formula & case & functional & remark & quadrupole coupling constant C_Q of ¹¹⁵In [MHz] & EFG tensor asymmetry \\
\hline
amorphous-phase InGaZnO4 & In atom (neighbours O at 2.07, 2.23, 2.23, 2.23 and 2.25 Å; H at 1.87 Å; nearest metal Ga at 3.02 Å; 1.87 Å from the defect) at interstitial H (charge -1; as H on metal; nearest metals Ga at 1.9 Å, In at 1.9 Å, Ga at 3.2 Å, Ga at 3.2 Å and Ga at 3.4 Å) & r²SCAN & such values missed their lab check, which had only other elements; a learned potential made the glass; usually not the lowest form at this charge; includes a lasting rearrangement of the glass & 175 & 0.23 \\